Simulation summary

r2SCAN run on PtZrSe4, sheet finished: E_vac − E_CBM = 5.05 eV
PBEsol run on Ir2NbZr (Amm2) finished: E_f = -0.64 eV per atom